Simulation summary

| compound | space group | method | result |
|---|---|---|---|
| LaFe2GeP | I4mm | r2SCAN | cell volume per atom 17.3 A^3/atom |
| MnS2 | No. 11 | r2SCAN+rVV10 shifted to the HSE06 gap | calculated optical absorption onset relative to E_g 0.70 eV; absorption threshold for vertical transitions at α = 10 μm⁻¹ 1.68 eV; α_direct at λ = 589 nm 33 per μm; ideal solar cell efficiency η (thickness L = 0.5 μm, direct absorption) 12.7 % |
| AlScAg2Se4 | No. 31 | r2SCAN+rVV10 | zz component of the Ag electric-field-gradient tensor in its principal axis system -4.74 ×10²¹ V/m²; EFG asymmetry parameter η at the Ag site 0.28; zz component of the Sc electric-field-gradient tensor in its principal axis system 1.49 ×10²¹ V/m²; EFG asymmetry parameter η at the Sc site 0.69; absolute value of eQV_zz/h at the scandium nucleus 7.91 MHz; highest nuclear quadrupole resonance frequency of scandium 1.61 MHz |
| Ta3NbMn8 | P3m1 | r2SCAN | bandgap calculated with spin–orbit coupling (SOC) 0.00 eV |
| La4Se5S | No. 71 | r2SCAN+rVV10 | first-neighbor distance r(La–Se) 2.93 Å; first-neighbor distance r(La–S) 2.96 Å |
| Sr2LaRh | R3m | r2SCAN | zz component of the La electric-field-gradient tensor in its principal axis system -0.02 ×10²¹ V/m²; zz component of the Rh electric-field-gradient tensor in its principal axis system -2.70 ×10²¹ V/m²; EFG asymmetry parameter η at the Rh site 0.00 |
| AuCuCoLa2 | No. 63 | r2SCAN | absolute value of eQV_zz/h at the cobalt nucleus 10.8 MHz; highest nuclear quadrupole resonance frequency of cobalt 2.28 MHz; zz component of the Cu electric-field-gradient tensor in its principal axis system 4.78 ×10²¹ V/m²; EFG asymmetry parameter η at the Cu site 0.12; absolute value of eQV_zz/h at the copper nucleus 25.4 MHz; highest nuclear quadrupole resonance frequency of copper 12.8 MHz |
| Ta2NiBa3O9 | No. 164 | HSE06 | calculated electronic band gap 4.94 eV |
| Pt2SeS | No. 115 | r2SCAN | energy offset between the first and second valence bands 0.00 eV |
| Zn17Pu2 | No. 166 | r2SCAN | plutonium 6d density of states at the Fermi energy per eV per plutonium atom 0.54; plutonium 5f density of states at the Fermi energy per eV per plutonium atom 1.86; zinc 3d density of states at the Fermi energy per eV per zinc atom 0.006 |
| IrTi2Se6 | No. 12 | r2SCAN+rVV10 | Ti 3d orbital occupancy per atom 2.7; occupied Ti 3d band centre relative to E_F -2.74 eV; Ir 5d orbital occupancy per atom 7.6; occupied Ir 5d band centre relative to E_F -3.20 eV; Se 4p orbital occupancy per atom 4.4; occupied Se 4p band centre relative to E_F -3.08 eV |
| RhPt6Cu2 | P42/mnm | r2SCAN | ħω_p (intraband, unscreened) 3.11 eV; minimum unscreened plasma energy over polarizations 2.91 eV; plasmonic figure of merit −ε′/ε″ at 633 nm 0.77; absorptance averaged over the solar spectrum in the opaque limit 25 %; visible light transmittance of a 10 nm film 15 %; spectral extent of optical hyperbolicity 0.00 eV |